According to r2SCAN, PdSn on BAs(001) has an interface energy E_int of 0.80 J m⁻².

At the r2SCAN+rVV10 with HSE06 band edges level, the Au(111)/WO3(001) (monoclinic tungsten trioxide type) interface shows a φ_Bn of 0.49 eV.

At the r2SCAN level, HfGe on AlN(10-10) shows an interface energy E_int of 2.04 J m⁻².

At the r2SCAN+rVV10 level, the Tl(0001)/GeO2(110) (rutile structure) interface (remark: this method failed a lab check: a work of adhesion's change between two substrates) shows a reversible work per unit area to separate the interface into two free surfaces of 0.90 J m⁻², a work of adhesion (limited to the metal's work of cohesion) of 0.90 J m⁻² and a contact angle of 23 degrees.

At the r2SCAN+rVV10 level, the Nb3Au(111) (Pm-3n)/GaGeTe(0001) (R-3m) interface shows a d_min (film–substrate) of 2.84 Å and an interface dipole Δ of -0.76 eV.

At the r2SCAN+rVV10 level, Pm-3m LaAlO3(110) on C2/m Gd3BiO3(20-1) shows a work per unit area to separate the interface into two free surfaces of 1.87 J m⁻², a d_min (film–substrate) of 2.17 Å and an interface dipole Δ of -1.59 eV.

At the r2SCAN level, InAs(110) with a MgAu overlayer shows an interface energy E_int of 0.58 J m⁻².

According to r2SCAN, Si(001) with an Y3Si5 overlayer, with Sr segregation has an interface energy E_int of 0.72 J m⁻².

At the r2SCAN+rVV10 level, the ScSb(100) (Fm-3m)/MoTe2(0001) (P63/mmc) interface shows a d_min (film–substrate) of 3.76 Å and an interface dipole Δ of 0.05 eV.

At the r2SCAN+rVV10 level, Au(111) on B-ended ZrB2(0001) (aluminium diboride structure) shows a reversible work per unit area to separate the interface into two free surfaces of 2.73 J m⁻², a contact angle of 0 degrees and a vertical distance across the interface of 2.17 Å.

According to r2SCAN+rVV10 with HSE06 band edges, Zn2PN3(100) (Cmc21) grown on SiO2(101) (P41212) has a valence band discontinuity ΔE_v (positive if higher in Zn2PN3) of 2.15 eV and a conduction band discontinuity ΔE_c (positive if higher in Zn2PN3) of -1.19 eV.

At the r2SCAN with HSE06 band edges level, crystalline ScZrC2/ZrO2, with 7 O/nm² at the interface (remark: a learned potential made the glass; doubtful) shows a φ_Bp of 3.324 eV.

At the r2SCAN+rVV10 level, the Ta2GaC(0001) (P63/mmc)/AlP(110) (F-43m) interface (remark: this method failed a lab check: work of separation) shows a work per unit area to separate the interface into two free surfaces of 3.07 J m⁻².

According to HSE06, Pd(001)/GaN(0001) interface with Zn on the Ga site (sheet concentration of 1.42×10¹⁴ atoms/cm²) (remark: a coarse k-mesh; a lone dopant may differ; an idealized interface; the same calculation in r2SCAN failed its lab check on Si and Ge) has an electron barrier change due to interface doping, Φ_Bn(doped) − Φ_Bn(clean) of 0.12 eV.

At the r2SCAN level, Si(110) with a ZrCr2 overlayer shows an interface energy E_int of -0.11 J m⁻².

According to r2SCAN+rVV10, the Ga2AsP(100) (P-4m2) [zincblende (110)]/ZnSnP2(110) (I-42d) interface has a reversible work per unit area to separate the interface into two free surfaces of 1.96 J m⁻², a closest approach of atoms across the junction of 2.34 Å and an interface dipole Δ of 0.00 eV.

At the dielectric-dependent PBE0 level, amorphous Al0.8Si0.2O0.97N0.42 on GaN (remark: a learned potential made the glass) shows a computed band gap of the dielectric of 5.904 eV.

At the r2SCAN+rVV10 level, the WN(0001) (P-6m2)/CoSi2(111) (Fm-3m) interface shows a work per unit area to separate the interface into two free surfaces of 4.92 J m⁻², a d_min (film–substrate) of 2.43 Å and a work function of WN minus that of CoSi2 of 0.07 eV.

At the r2SCAN+rVV10 level, the NbN(10-10) (P-6m2)/TaN(100) (Fm-3m) interface shows a work per unit area to separate the interface into two free surfaces of 2.65 J m⁻², a d_min (film–substrate) of 1.91 Å and a work function of NbN minus that of TaN of 2.48 eV.

At the r2SCAN+rVV10 level, Fdd2 Y3Ge5(010) on C2/c Ta2O5(100) (remark: this method failed a lab check: work of separation) shows a work per unit area to separate the interface into two free surfaces of 1.29 J m⁻².

According to r2SCAN+rVV10 with HSE06 band edges, HfO2(11-1) (P21/c) grown on Ag2GeS3(100) (Cmc21) has a valence band discontinuity ΔE_v (positive if higher in HfO2) of -1.93 eV and a conduction band discontinuity ΔE_c (positive if higher in HfO2) of 2.11 eV.

According to r2SCAN+rVV10, the Hf(0001)/Ga-ended Ti2GaC(0001) (211 MAX type) interface has a vertical distance across the interface of 2.36 Å.

According to r2SCAN+rVV10, the W2C(101) (Pbcn)/Pr2O2Se(0001) (P-3m1) interface (remark: this method failed a lab check: work of separation) has a work per unit area to separate the interface into two free surfaces of 2.18 J m⁻².

According to r2SCAN+rVV10, I41md NbAs(101) on I4/mmm La2O2Te(103) (remark: this method failed a lab check: work of separation) has a work per unit area to separate the interface into two free surfaces of 1.07 J m⁻².